Simulation summary

At the LAK on r2SCAN geometries level, a Ga atom (bonded to 5 O; 3.77 Å from the defect) at interstitial H (charge -1; as H on metal; nearest metals In at 1.9 Å, In at 2.0 Å, Zn at 2.2 Å, Ga at 3.2 Å and Zn at 3.3 Å) in underdense amorphous InGaZnO4 of density 5.53 g/cm³ (remark: such values missed their lab check; a learned potential made the glass; usually not the lowest form at this charge) shows a ⁷¹Ga C_Q of -21.7 MHz.
At the r2SCAN meta-GGA level, the B-F pair (B_Si–F_O) in low quartz (SiO2) (charge 0, C1 symmetry, atom: the defect's F, with 1 Si as neighbours) shows a highest local vibrational mode (LVM) frequency with only this atom allowed to move of 714 cm⁻¹, an Einstein wavenumber along the intermediate principal axis (all other atoms fixed) of 245 cm⁻¹ and an Einstein-oscillator wavenumber ν̃_E for one atom vibrating along its axis of smallest force constant in an otherwise rigid lattice of 219 cm⁻¹.
At the ωB97M-V//r2SCAN+rVV10 level, Hf(NEt2)4 adsorbed on Si(100)-(2×1), with one H on each dimer atom (adsorbed without dissociation, 0.42/nm²) (remark: not checked against measurements) shows an Ead (negative values indicate attraction to the surface) of -0.98 eV.
According to HSE06 hybrid DFT, the N-Si pair (N_O–Si_Hf) in m-HfO2 (minimum-energy configuration at every charge state) (remark: the supercell may bias an open shell's anisotropy; not checked against measurements) has a (+3/+2) charge transition level above the VBM at +1.5% hydrostatic volume change of 2.077 eV, a defect level E(+3/+2) − Ev, (001) biaxial strain of -2% of 1.985 eV and an ε(+3/+2) − E_VBM under [100] uniaxial stress at -1% strain of 2.092 eV.
According to r2SCAN+rVV10, the ligand transfer F* + AlCl(CH3)2 → CH3* + AlFCl(CH3), which hands CH3 to a top In atom (originally bonded to 6 F) on InF3 (01-12) (1.17 nm^2 surface supercell) has a ZPVE correction to the activation barrier from the adsorbed state of 0.01 eV, a ZPE(TS) − ZPE(separated reactants) of 0.03 eV, a zero-point vibrational energy correction to the adsorption energy before reaction of 0.02 eV and a reaction ZPE change, ΔZPE_rxn (separated products minus separated reactants) of 0.02 eV.
At the HISS level, Ca on Si's site in 4H-SiC [P63mc] (on the quasi-cubic site of Si, net spin 1 μB at charge +1 and 2 μB at charge 0) (remark: the spin is unsure; may be a broken-symmetry spin state; such barriers missed their lab check, and real ones can be far lower) shows a nonradiative hole capture barrier in the Marcus approximation, charge state 0 before capture of 0.09 eV.
According to harmonic transition-state theory on rev-vdW-DF2, the elementary step CH2CO* + * → CH2C* + O* on Mo(321) (remark: this method missed its lab check on barriers) has a log10 k_fwd (s⁻¹) at 200 °C of 9.9, a log10 k_fwd (s⁻¹) at 300 °C of 10.5, a log10 k_fwd (s⁻¹) at 400 °C of 10.9, a log10(k_rev/s⁻¹) at 300 °C, per site at unit coverages of -3.9 and a log10 of the reactive sticking probability at 300 °C of 0.0.
At the TASK level, an O vacancy near the o-Hf0.5Zr0.5O2(100)/a-SiO2 interface (site 3.0 Å inside orthorhombic Hf0.5Zr0.5O2, counted from interface 2, coordinated to 2 Hf and 1 Zr) (remark: one site in one model; not converged with the cell's size; the same calculation in HSE06 missed its lab check) shows a trap level Et(+1/0) referenced to EV of orthorhombic Hf0.5Zr0.5O2 of 4.33 eV.
At the PBEsol + harmonic transition-state theory on rescaled r2SCAN geometries and vibrations level, F migration by the interstitial mechanism in TaN [P-62m] (on the way F takes a site of N and pushes that atom out, in the fastest direction, along [001], under 1 bar of F2, as if the solution stayed dilute and no compound formed) (remark: not checked against measurements; a lower path may have been missed; beyond the dilute limit, so only a formal value) shows a log₁₀ of the permeability Φ (atoms m⁻¹ s⁻¹) at 100 °C of -31.4, a log₁₀ of the permeability Φ (atoms m⁻¹ s⁻¹) at 400 °C of -9.4 and a log₁₀ of the permeability Φ (atoms m⁻¹ s⁻¹) at 800 °C of 0.9.